NbP in I41md, No. 109, freestanding 0.66-nm-thick (112)-oriented thin film, asymmetric slab of 6 atomic layers, ordered O adlayer of 3.4 atoms/nm² on the Nb-terminated top surface, T = 300 K, transport along [11-1]
functional: RPBE on rescaled r2SCAN geometries
remark: not checked against measurements; for the clean film: functionals differ widely on its moments
ballistic conductance normalized to the clean-film value in the same crystallographic direction: 0.602

NTa in P-6m2, No. 187, freestanding 1.3-nm-thick (0001)-oriented thin film, 9 atomic layers thick, Ta-terminated top and bottom, top side covered with 6.7 ordered O adatoms per nm², current in the [1-100] direction at 300 K
functional: r2SCAN
remark: not checked against measurements; a slightly lower magnetic state may exist; for the clean film: magnetic here, unlike the bulk, perhaps spuriously; for the clean film: functionals differ widely on its moments; for the clean film: not relaxed again in its lowest spin state; for the clean film: another spin state competes
ballistic conductance normalized to the clean-film value in the same crystallographic direction: 1.24